Calculated properties

* K3AsS4 (space group I-43m), keeping the Rb3AsS4 lattice: v2-sregTM CBM effective mass 0.48 m_e
* La3AuN3 (space group P4/mmm): DFT (PBEsol) formation energy per atom -1.24 eV/atom
* Zr3AlO (space group Cmcm), +0.5% biaxial strain in the (001) plane: DFT (r2SCAN) V/N 17.4 A^3/atom
* Hf3Rh (space group Pm-3n): PET-OMat-S (machine-learned potential) lowest zone-centre optic mode frequency (negative when imaginary) 46.20 cm⁻¹
* Mo2TaV3C4 (space group P-3m1): DFT (r2SCAN) V/N 11.5 A^3/atom
* NiAu (space group R-3m), keeping the PdAu lattice: WC magnetization M 0.27 μB/atom
* Mn2V3AlS8 (space group R-3m): r²SCAN+rVV10 formation energy per atom -1.27 eV/atom
* Sc5HfN6 (space group C2/m), [100] axis strained uniaxially by -1.5%: TM theoretical band gap 0.00 eV
* Cd3SSe2 (space group P3m1), [0001] axis strained uniaxially by +2.4%: SevenNet-l3i5+D3(BJ) (machine-learned potential) V/N 27.8 A^3/atom
* B2PAs (space group P3m1), biaxial ε_∥ = +2.4%, (0001) plane: PET-OMat-S (machine-learned potential) V/N 13.5 A^3/atom
* YAl (space group Cmcm): BEEF-vdW N(E) within ~0.2 eV of E_F 1.118 states/eV per atom, mean carrier speed at the Fermi energy 2.788 10⁵ m/s
* NaTaO3 (space group Pnma), under 3 GPa: GLLB-SC directionally averaged hole effective mass (harmonic mean) 2.457 m_e